Computed values

At the HISS level, Al<sub>2</sub>NP [Pmc2<sub>1</sub>] shows a conduction-band effective mass of 0.27 m0.